First-principles data

* Si2Cl6 adsorbed on Ni-terminated δ-Ni2Si(100) (axes b < a < c) precovered with 1.9 PF3 per nm², 1.05 nm² cell: r2SCAN+rVV10//rev-vdW-DF2 (remark: the same calculation in rev-vdW-DF2 missed its lab check on clean surfaces) adsorbate binding energy (negative = attractive) -1.45 eV, adsorption energy relative to that on the clean surface (positive = destabilized) -0.11 eV
* a-Ga-Zn-O (cation ratio Ga:Zn = 1:5), O atom (neighbours Zn at 1.90 Å (which has 3 O), Zn at 1.93 Å (3 O), Zn at 1.95 Å (5 O), Zn at 2.04 Å (5 O)), pristine, quenched model 2, 1 eV broadening, energies calibrated against the measured ZnO peak: r2SCAN with half a core hole (remark: not checked against measurements; a learned potential made the glass) O K-edge absorption intensity at the top of peak 1 of 3 (as a cross section) 0.79 Mb, X-ray absorption cross-section σ at the 2nd of 3 O K-edge peaks 1.15 Mb, O K-edge NEXAFS cross section at the 3rd of 3 maxima 0.66 Mb
* zinc(II) oxide, pair made of a N-on-O substitution and a S-on-O substitution, charge 0, spin 1/2, about Cs symmetry, nucleus: Zn with 3 O at 1.96 Å and 1 S at 2.29 Å, 5.22 Å from the atom with the most spin: HSE quadrupole coupling constant of ⁶⁷Zn 13.6 MHz, EFG asymmetry parameter η 0.14, local spin population from Voronoi analysis 0.014 electrons, site-projected net spin of s character (PAW sphere) 0.001 electrons, local p-channel spin population (PAW-sphere projection) 0.005 electrons, d-orbital spin population in the atom's PAW sphere 0.004 electrons
* O-deficient, Sr-doped monoclinic Hf0.5Zr0.5O2 (P21/c), 3.12% of cation sites holding Sr and 1.56% of O sites empty for charge neutrality, epitaxially strained to the (001) plane of the polar phase at -2% biaxial strain, in its own lowest-energy orientation, single Zr16Hf15SrO63 SQS: r2SCAN+rVV10 (remark: not checked against measurements) total energy relative to the ferroelectric orthorhombic (Pca2_1) film -15.4 meV per formula unit
* alpha-quartz germanium oxide [No. 152], In_i migration, path: the lowest for long-range travel along one line, charge +3: HSE (remark: an unconfirmed saddle; not checked against measurements) E_m 0.39 eV
* wurtzite beryllia, Ge interstitial, in the most stable geometry along its diffusion pathway: HSE (remark: a rival form or path lies close; not checked against measurements) relaxation volume in charge state 0 25.2 Å^3
* monoclinic zirconium oxide, pair made of a Ge-on-Zr substitution and a Ge-on-Zr substitution, charge +1, spin 1/2, about Ci symmetry, nucleus: Ge with 5 O at 1.82 to 1.96 Å, part of the defect, 1.85 Å from the atom with the most spin, mean of 2 alike: r2SCAN on HSE06 geometries (remark: the isotropic part lacks core polarization) isotropic hyperfine coupling A_iso of the ⁷³Ge nucleus 12.2 MHz, anisotropic ⁷³Ge hyperfine coupling constant b (A∥ = a + 2b) 0.27 MHz
* gold (111) surface, bare before adsorption, with 27.5 × 10¹⁴ O atoms/cm² adsorbed, reaction 1/2 O2(g) → O(surface), in-plane supercell area: 0.87 nm2: RPBE//r2SCAN+rVV10 (remark: r2SCAN+rVV10 missed its lab check; a rebuilt layer, which a real surface needn't reach) integral reaction energy at this coverage, averaged from zero coverage 0.26 eV, avg. reaction energy, initial coverage 20.6 nm⁻², final coverage as stated 0.30 eV
* bare anatase TiO2(101), C atom (bonded to H and 2 C; one of 5 alike) of intact adsorbed aniline, coverage 0.86 per nm²: HSE06 ΔSCF on r2SCAN+rVV10 geometries C 1s core-level binding energy (CLBE, from the surface's pre-adsorption vacuum level, aligned to one measured peak) 290.12 eV
* interstitial O near the interface of SiO2 on 4H-SiC(11-20), 1.0 Å into the amorphous SiO2 from interface 2, bonded to 2 Si at charge +2, bonded to 2 Si at charge -2: HSE (remark: one site in one model; a metastable level; its rebonding leaves an atom further out short of a bond; this method missed its lab check) ε_vert(-1 → -2) − E_VBM of 4H-SiC 2.32 eV, structural relaxation energy after vertical charging, q = -1 to q = -2 0.50 eV, mass-weighted displacement ΔQ between charge states -1 and -2 1.5 amu^½ Å
* diffusion of the interstitial O along the (103)[010] symmetric tilt grain boundary in C11b MoSi2: r²SCAN (remark: not checked against measurements) energy of the defect at the boundary minus that of the same defect in bulk MoSi2 -1.27 eV
* m-Hf0.5Zr0.5O2 (-101) slab in vacuum (P21/c, 8 cation layers), Hf/Zr in alternate layers, double-sided adsorption, 1 NH3 per side, cell area 35 Å²: one-shot HSE06 on r2SCAN+rVV10 orbitals and geometries (remark: this method missed its lab check; sensitive to the arrangement of H; the k-mesh can miss a band edge) E_vac − E_VBM(bulk) averaged over both surfaces 6.36 eV
* Cu [Fm-3m], Mn-Si pair (Mn on Cu's site and Si on Cu's site), 108-site supercell, 3.59 Å apart, on lattice sites 3.57 Å apart, sharing 4 host neighbours: r²SCAN change in relaxation volume upon pair formation -0.2 Å^3, maximum host-atom displacement 0.04 Å, Bader charge on Mn 0.72 e, closest Mn-Cu contact 2.55 Å, distance of the manganese atom from its nominal lattice position 0.02 Å, Bader charge on Si 0.11 e
* α-Al2O3(0001) with mixed termination after chlorination, 5.1 terminal Cl and 5.1 bridging OH per square nanometre, C atom (in C9H24HfN3; bonded to 2 H, N and C; one of 3 alike) of the adsorbed product of the step O-H* + Hf(NEtMe)4 → O-Hf(NEtMe)3* + HNEtMe, θ = 0.73 nm⁻²: HSE06 ΔSCF on r2SCAN+rVV10 geometries (remark: not checked against measurements; the product may have lower forms) carbon 1s core-electron binding energy shift (ΔCEBE) from C bonded to 2 H, N and C in gaseous tetrakis(ethylmethylamino)hafnium 1.47 eV
* Hf2Si2O5N2 (amorphous), reaction Si-O + HBr → Si-Br + H-O of one molecule with one Si-O bond, minimum from a search over such bonds: PBE0-D3(BJ) on r2SCAN+rVV10 geometries (remark: barely checked against measurements; a learned potential made the glass; probably about 0.2 eV too low, to judge by coupled cluster on molecules; the search is unsure in glasses with a metal; the molecule may have easier ways to react; the attacked bond doesn't fully break) ΔE‡ (relative to the separated gas molecule and glass) 0.72 eV
* initially bare rutile SnO2(110), after replacing 1.6 O per nm² by S, in-plane supercell area: 1.29 nm2: r2SCAN+rVV10 (remark: from a provisional projection; sensitive to the slab's thickness) initial mean ICOHP of intact Sn–O backbonds, surface Sn later bonded to 1 added S -4.31 eV, mean ICOHP of the intact Sn–O back bonds after modification, for surface Sn bonded to 1 added S -4.27 eV
* Si_Al substitutional at a three-N-backed Al dangling-bond site near a Si3N4/polar-face Al0.25Ga0.75N interface, within Al0.25Ga0.75N at 0.7 Å from interface 1, formed by Si3N4 and the metal-polar (0001) surface of Al0.25Ga0.75N: HSE (remark: one site in one model) net spin magnetic moment in charge state 0 0.00 Bohr magnetons, shortest bond length of the Si atom, to N, charge state 0 1.899 Å, intrinsic atomic orbital (IAO) partial charge of Si in charge state 0 0.66 e
* cubic indium sesquioxide, pair made of a Mo-on-In substitution and a N-on-O substitution, charge +2, C1 symmetry, local vibrational mode: the highest of 4 found about its light atoms, mainly a stretch of Mo-N: r²SCAN mode kinetic energy fraction on the defect N 0.84, fraction of the mode's kinetic energy on a Mo atom 1.75 Å from the defect's N atom 0.08, angular deviation from ⟨111⟩ of the motion of the nitrogen atom in the defect 13 deg
* reactant complex for gas-phase oxidative addition of SiHCl3 to MoCl4 to give MoH(SiCl3)Cl4, in the S = 1 spin state: ωB97X-D3(BJ) S − ΣS(free reactants) at 298 K, 1 bar -149.7 J/(mol K), Mo–Cl bond length (additional bond between the reactants) 2.74 Å, order of the additional molybdenum-chlorine bond between the two reacting species from Mayer analysis 0.32, Hirshfeld charge of the first reactant fragment -0.12 e, α minus β electron population on the first reactant's atoms 1.98
* rock salt GaN with Mg on 16.7% of the cation sites and Ta on 8.33% of the cation sites, stress-free, one quasi-random Ga36Mg8Ta4N48 cell: r2SCAN+rVV10 Ga effective coordination number 5.8, mean bond distance of Ga to its bonded neighbours 2.107 Å, Ta effective coordination number 5.7, mean bond distance of Ta to its bonded neighbours 2.081 Å, Mg effective coordination number 5.9, mean bond distance of Mg to its bonded neighbours 2.191 Å
* interfacial As dangling bond backed by two Ga and one Al, with H added, in Al2O3 on As-terminated GaAs(001), bottom As-terminated (001) GaAs/Al2O3 interface #2, site 1.0 Å into GaAs: HSE (remark: one site in one model) net spin magnetic moment in charge state +1 1 Bohr magnetons, largest local magnetic moment by Hirshfeld analysis, on As, charge state +1 0.27 Bohr magnetons
* niobium metal [No. 229], under (110)[001] shear, all other stress components relaxed: r²SCAN (remark: the structure may change to another form before the highest stress) frequency of the softest non-translational phonon mode in a small supercell under 21% shear strain (negative values denote imaginary modes) 2.51 THz, frequency of the softest non-translational phonon mode in a small supercell under 31.5% shear strain (negative values denote imaginary modes) 1.28 THz
* dissociation of adsorbed NH3 into adsorbed NH2 and H on F-precovered Rh(111) (11.9 F atoms per nm²), periodic surface cell of 1.01 square nanometres: optB88-vdW//rev-vdW-DF2 (remark: the same calculation in rev-vdW-DF2 missed its lab check on clean surfaces' barriers; any barrier to entering the layer is left out) energy of the activated complex relative to the reactant in the gas phase 0.36 eV
* H3O⁺-assisted cleavage of the In–N bond by HF in water for the InCl2(H2O)-NHIn(OH)2(H2O) cluster model of InN, reactants plus 3 explicit H2O, preformed etchant complex conc. 1 M, incoming group attaches to the metal first: r2SCAN-D4/SMD//B3LYP-D4 (remark: this method missed its lab check; the change with temperature is unreliable; the metal has fewer neighbors than in many solids, so may react far more easily than its film; the metal may hold too few waters; ωB97M-V's barriers on metals are below measured ones; forms with a further bridge, which can be much lower, were left out) log₁₀(k_TST/s⁻¹) per bond (80 °C, [preassociated etchant] = 1 M) 3.8